Simulation summary

Compound	Symmetry	Case	Method	E_vac − E_VBM [eV]
NbMoO4	Cmmm	(111) surface, ending in 2 O over NbMo, from the bulk band edges	r2SCAN+U	5.24